First-principles data

Task: estimate the r²SCAN+rVV10 result for Pca21 HfO2 with Se replacing 3.12% of the anions (Hf32O62Se2 supercell, cell shape and volume relaxed to zero stress).
Answer: mean Born effective charge on Hf atoms 5.21 e, mean Born effective charge on O atoms -2.63 e and mean Born effective charge on Se atoms -1.69 e

Q: What does HSE06 ΔSCF on r²SCAN geometries give for N on O's site next to Ti on Ga's site in β-Ga2O3 (space group C2/m) (charge 0, on the O site with 3 Ga at 1.84 to 1.94 Å and the Ga site with 6 O at 1.94 to 2.07 Å, atom: N with 1 Ti at 1.80 Å and 2 Ga at 1.85 Å, part of the defect) (remark: such values missed their lab check)?
A: The N 1s core-level binding energy shift relative to substitutional N on the O site in charge state -1 is 0.52 eV.